Computed values

Crystal & Symmetry & Case & Theory & Remark & Result \\
\hline
an O vacancy near the interface of orthorhombic Hf0.5Zr0.5O2(100) on amorphous Al2O3 & - & 0.0 Å into the amorphous Al2O3 from interface 1, total charge 0, reaction: among the atoms of the O vacancy + H2, a step that breaks Al-H and Al-H and forms Zr-H and Hf-H & r²SCAN + harmonic transition-state theory & one path at one site in one model; a more direct path may be much lower; a higher saddle may be missing; more than one step, with one saddle converged; only H's modes are counted, with one too many at the saddle; no tunnelling; not checked against measurements & kinetic isotope effect on the forward rate, hydrogen over deuterium (at 125 °C) 1.5; kinetic isotope effect on the forward rate, hydrogen over deuterium (at 400 °C) 1.2 \\
*CH$_{3}$CH(CH$_{3}$)OH → *CH$_{3}$CH(CH$_{3}$)O + *H on Al$_{3}$Ti(110) (Al-terminated) & - & - & harmonic transition-state theory on RPBE//rev-vdW-DF2 & - & log10 of the forward rate constant in s⁻¹ (200 °C) 7.2; log10 of the forward rate constant in s⁻¹ (300 °C) 8.2; log10 of the forward rate constant in s⁻¹ (400 °C) 8.9; log10 of the backward rate constant in s⁻¹ (300 °C, per site at unit coverages) 2.6; log10 of the reaction probability per collision from the gas (300 °C) -6.8 \\
interstitial oxygen near the interface between amorphous HfO$_{2}$ and the underlying amorphous In$_{3}$GaZn$_{2}$O$_{8}$ & - & 1.0 Å into the amorphous HfO2 from interface 1, bonded to 1 In + 2 O at charge +2, bonded to 1 Hf + 1 In + 1 Zn at charge -2 & DFT-HSE06 & one site in one model & net spin moment (charge state +2) 0.00 μB; length of the O atom's shortest bond, to O (charge state +2) 1.394 Å; intrinsic atomic orbital (IAO) charge of the O atom (charge state +2) -0.01 e \\
monoclinic InGaZnO$_{4}$ & P2/m & interstitial Cr diffusion, with its cations ordered, path: the lowest for long-range travel along one line, charge +3 & DFT-HSE06 & depends on the cell's size; a rival form or path lies close; not checked against measurements & migration volume (positive if pressure raises the barrier) -2.9 Å³ \\
F_O in amorphous Ga-Zn oxide (Ga:Zn = 1:1) & - & relative to half a molecule each of F$_{2}$ and O$_{2}$, electron chemical potential at the CBM, O site with original nearest neighbours Ga at 1.84, 1.89 Å and Zn at 1.91 Å & HSE06 (relaxed in HSE06) & a learned potential made the glass; not checked against measurements; one site in one model; includes a lasting rearrangement of the glass & formation energy (charge -1) 0.16 eV \\
substitutional Nb at the W site in a freestanding 2H-WS$_{2}$ monolayer under a tensile biaxial strain of 4% & - & - & dielectric-dependent range-separated hybrid r²SCAN & such values missed their lab check & transition level above valence band (0/-1) 0.85 eV; transition level below conduction band (0/-1) 1.06 eV; transition level relative to the vacuum level (0/-1) -5.32 eV \\
tetragonal (P42/nmc) HfO2 with Ce on 9.38% of the cation sites & - & stress-free, one quasi-random Hf29Ce3O64 cell & DFT-r2SCAN & not checked against measurements & mean optical permittivity 4.97 \\
4H-SiC & - & Mo-for-Si substitution, at a cubic (k) Si lattice site, total spin moment 1 μB in the +1 charge state and 2 μB in the 0 charge state & DD-r²SCAN & such barriers missed their lab check, and real ones can be far lower & Marcus capture barrier (hole capture at charge 0) 0.61 eV \\
freestanding (100)-oriented film of rocksalt ZnO (Fm-3m, 12 cation layers thick) & - & no adsorbates & one-shot HSE06 on r²SCAN+rVV10 orbitals and geometries & not checked against measurements; the k-mesh can miss a band edge & electron affinity (from the bulk band edge, mean of both faces) 3.54 eV \\
reaction Ru(dmbd)(CO)3* → Ru(CO)3* + dmbd* on Ru(0001) precovered with 7.5 H per nm² & - & 1.59 nm² cell, dmbd: 2,3-dimethylbutadiene & optB88-vdW//rev-vdW-DF2 & the same calculation in rev-vdW-DF2 missed its lab check on clean surfaces' barriers; DFT didn't follow the whole path & energy of the transition state relative to the gas-phase reactant -1.98 eV \\
hydrogenated amorphous silicon (a-Si:H) containing 10% hydrogen (H$_{12}$Si$_{108}$ supercell) & - & one Ne atom, most stable site in a single supercell, center 2.6 Å from the nearest unperturbed host atom, shortest guest–host distance d(Ne–H) = 2.62 Å, static & r²SCAN+rVV10 & a learned potential made the glass & harmonic wavenumber of the guest with the glass held still (highest mode) 80 cm-1; harmonic wavenumber of the guest with the glass held still (2nd highest mode) 50 cm-1 \\
zincblende GaN with 16.7% Yb cation substitution & - & fully relaxed, single Ga$_{40}$Yb$_{8}$N$_{48}$ SQS & DFT (LDA) & not checked against measurements & lattice constant a 4.559 Å \\
CH adsorbed on Ir(111) with an Si precoverage of 16.5 nm⁻² & - & in-plane cell area 1.03 nm² & rev-vdW-DF2 & this method missed its lab check on clean surfaces; the surface itself rearranges; the layer rearranges into a lower form than its reference; the layer has a lower arrangement that the search missed; the layer is metastable & formation energy (against CH4(g) and H2(g)) -0.06 eV; change in adsorption energy from the clean surface (positive if weaker) -0.47 eV \\
amorphous In-Zn-O with In:Zn = 2:1 & - & O atom (of a hydroxyl; neighbours Zn at 2.04 Å (which has 4 O), In at 2.21 Å (6 O), In at 2.27 Å (5 O); H at 0.981 Å; 0.98 Å from the defect) at interstitial H (charge +1; as a hydroxyl; nearest metals Zn at 2.4 Å, Zn at 2.5 Å, In at 2.6 Å, In at 2.7 Å and In at 2.9 Å) & r²SCAN ΔSCF & a learned potential made the glass; without the cell's charged background, about 0.2 eV higher per unit of positive charge & core-level O 1s binding-energy shift (relative to its element's mean in the defect-free film) 2.26 eV \\
elementary step SiF(CH$_{3}$)$_{2}$* + * → SiFCH$_{3}$* + CH$_{3}$* on W(110) & - & - & harmonic transition-state theory on rev-vdW-DF2 & this method missed its lab check on barriers & log10 of the forward rate constant in s⁻¹ (200 °C) 7.7; log10 of the forward rate constant in s⁻¹ (300 °C) 8.6; log10 of the forward rate constant in s⁻¹ (400 °C) 9.2; log10 of the backward rate constant in s⁻¹ (300 °C, per site at unit coverages) 4.1 \\
amorphous multicomponent oxide with In, Ga and Zn cations in a mole ratio of 2:3:1 & - & O atom (neighbours Ga at 1.84 Å (which has 3 O), Ga at 1.87 Å (5 O), In at 2.10 Å (6 O); 3.12 Å from the defect) at an O vacancy (charge +1; the missing O was bonded to 1 In and 2 Ga; nearest metals Ga at 1.8 Å, Ga at 2.0 Å, In at 2.3 Å, Ga at 3.4 Å and Zn at 3.6 Å) & LAK on r²SCAN geometries & not checked against measurements; a learned potential made the glass; this form is never the stable one in HSE06 & isotropic ¹⁷O hyperfine coupling -47.7 MHz; principal ¹⁷O hyperfine value (smallest in size) -39.5 MHz; principal ¹⁷O hyperfine value (middle in size) -39.8 MHz; principal ¹⁷O hyperfine value (largest in size) -63.9 MHz \\
amorphous multicomponent oxide with In, Ga and Zn cations in a mole ratio of 1:3:2 & - & Ga atom (bonded to 5 O at 1.86 to 2.23 Å), defect-free quenched configuration #5 & HSE06 on r²SCAN geometries & such values missed their lab check; a learned potential made the glass & quadrupole coupling C_Q of ⁷¹Ga -14.8 MHz \\
oxygen vacancy (V_O) close to the interface between amorphous Al$_{2}$O$_{3}$ and amorphous InGaZnO$_{4}$ & - & a-InGaZnO$_{4}$ side, 6.4 Å from interface 1, local coordination 2 In + 2 Zn, Fermi level at the valence band maximum of a-InGaZnO$_{4}$, O$_{2}$ molecule reference & HISS & one site in one model; the defect moves or rebonds away from this site; not converged with the cell's size; a lower structure may be missing; not checked against measurements & formation energy (charge +2) -3.59 eV \\
SiCl$_{2}$N(CH$_{3}$)$_{2}$* → N(CH$_{3}$)$_{2}$* + SiCl$_{2}$* on Si-terminated C54-TiSi$_{2}$(111) & - & - & rev-vdW-DF2 & - & N-Si distance in the transition state (breaking bond) 3.00 Å; magnitude of the transition state's imaginary frequency (rigid slab) 127 cm-1; net Bader charge on the adsorbate in the transition state -0.90 e; zero-point correction to the forward barrier -0.06 eV \\
N_O in amorphous In-Zn oxide (In:Zn = 1:3) & - & on a fourfold-coordinated O site with Zn (1.95, 2.00, 2.03 Å) and In (2.05 Å) neighbors in the pristine host & HSE06 (relaxed in HSE06) & a learned potential made the glass; not checked against measurements, and a related check on crystals missed; one site in one model & transition level below conduction band (+1/0) 0.54 eV; transition level below conduction band (0/-1) 0.98 eV; transition level above valence band (+1/-1) 1.26 eV; transition level above valence band (+1/0) 1.48 eV; transition level above valence band (0/-1) 1.04 eV \\
free pair of neutral indium and lanthanum atoms & - & zero of energy at infinitely separated atoms, lowest electronic state obtained & scalar-relativistic r²SCAN & not checked against measurements; r2SCAN's free La atom has a configuration that isn't the lowest in CCSD(T) & interaction energy (1.8 Å apart) 13.74 eV; interaction energy (2 Å apart) 5.838 eV; interaction energy (2.2 Å apart) 1.988 eV; interaction energy (2.4 Å apart) 0.135 eV; interaction energy (2.6 Å apart) -1.011 eV; interaction energy (2.8 Å apart) -1.548 eV \\
cubic IrAl & Pm$\bar{3}$m & N at an interstitial site, p(N$_{2}$) = 1 bar, compound formation neglected & r²SCAN+rVV10 on rescaled r²SCAN geometries & not checked against measurements; the real crystal is probably full of vacancies, unlike this ideal one & log10 of the solubility in N atoms per host atom (100 °C) -47.8; log10 of the solubility in N atoms per host atom (400 °C) -28.1; log10 of the solubility in N atoms per host atom (800 °C) -18.9 \\
Si & Fd$\bar{3}$m & ordered As-for-Si substitution (1 per 16 Si sites), Si$_{15}$As (F$\bar{4}$3m), uncharged cell, pure shear stress on (111) along [11$\bar{2}$], other stresses zero & HSE06 on r²SCAN geometries & on a coarse k-mesh that may miss the band edges & band gap (from the highest filled to the lowest empty level, so zero if the guest adds carriers, at r2SCAN's highest stress) 0.00 eV \\
gas-phase dissociative electron attachment e⁻ + Hdmae → dmae + H⁻ & - & parent molecule: 2-dimethylaminoethanol, dmae: 2-dimethylaminoethoxyl radical & CCSD(T)//ωB97X-D3(BJ) & not checked against measurements & thermochemical threshold energy at 0 K 3.78 eV \\